cubic MgNbOsGa (F-43m, No. 216)
functional: r2SCAN
energy offset between the first and second valence bands: 0.00 eV

Cs3Pb2PaTe6 (C2/m)
functional: r2SCAN+rVV10
energy offset between the first and second valence bands: 0.15 eV

LiAs (P21/c)
functional: r2SCAN
energy offset between the first and second valence bands: 0.00 eV

rhombohedral lanthanum oxide (La2O3) (R-3c, No. 167)
functional: r2SCAN
energy offset between the first and second valence bands: 0.06 eV

monoclinic Li3Ca2TaO6 (C2/m, No. 12)
functional: r2SCAN
energy offset between the first and second valence bands: 0.03 eV

orthorhombic Tl3PaS4 (Cmmm, No. 65)
functional: r2SCAN+rVV10
energy offset between the first and second valence bands: 0.82 eV

triclinic ZnGaAlTe3Se (P1, No. 1)
functional: r2SCAN+rVV10
energy offset between the first and second valence bands: 0.02 eV

monoclinic LiCdInSe3 (Cm, No. 8)
functional: r2SCAN+rVV10
energy offset between the first and second valence bands: 0.06 eV

rhombohedral CaLaNS (R3m, No. 160)
functional: r2SCAN
energy offset between the first and second valence bands: 0.00 eV

Cs2NaSe2 (C2/m)
functional: r2SCAN+rVV10
energy offset between the first and second valence bands: 0.15 eV

Pb2Mg(BO3)2 (C2/m)
functional: r2SCAN
energy offset between the first and second valence bands: 0.25 eV

cubic perovskite barium cerate
functional: r2SCAN
energy offset between the first and second valence bands: 0.00 eV

monoclinic C13H5F5O2 (P2_1, No. 4)
functional: r2SCAN+rVV10
energy offset between the first and second valence bands: 0.00 eV

rhombohedral magnesium aluminate (MgAl2O4) (R3m, No. 160)
functional: r2SCAN
energy offset between the first and second valence bands: 0.00 eV

tetragonal Bi2InO4Cl (P4/mmm, No. 123)
functional: r2SCAN
energy offset between the first and second valence bands: 0.83 eV

orthorhombic HfGeTe3 (Pnma, No. 62)
functional: r2SCAN+rVV10
energy offset between the first and second valence bands: 0.00 eV